Simulation summary

Compound  Space group  System  Method  Result
Sr2CoCr2O6  I4/mmm  -  r²SCAN  max. atomic spin moment ms 3.470 Bohr magnetons
HfN2W  #187  +4.5% biaxial strain parallel to (0001)  GGA-PBEsol  density of states within about 0.2 eV of the Fermi energy 0.444 states/eV per atom; average band velocity magnitude at EF 3.862 10⁵ m/s; E(ε) − E(0) 63.77 meV/atom; average in-plane stress (tensile positive) 20.79 GPa